DFT results

We ran r²SCAN on Cu2LuP3Zn2 (R-3m) and found that its modulus of rigidity is 45 GPa and its elastic modulus is 116 GPa.
We ran r2SCAN+rVV10 on MgAl2Te4 (Pmm2) and found that its modulus of rigidity is 15 GPa and its elastic modulus is 38 GPa.